First-principles data

compound & case & functional & remark & result \\
\hline
Cl on S's site in free-standing monolayer GeS (puckered) & - & r2SCAN+rVV10 & the same atoms are lower as another defect; such values missed their lab check & (+1/0) defect level above the top of the valence band 0.96 eV; donor ionization energy (+1/0) 1.02 eV; absolute (+1/0) transition level (vacuum level = 0) -4.38 eV; acceptor ionization energy (0/-1) 1.32 eV; (0/-1) defect level below the bottom of the conduction band 0.66 eV; absolute (0/-1) transition level (vacuum level = 0) -4.02 eV \\
N_O in a-In2O3 & mean over 4 sites with 3 In around the replaced O & DFT-HSE06 & a learned potential made the glass; not checked against measurements, and a related check on crystals missed & (+1/-1) defect level above the top of the valence band 1.85 eV \\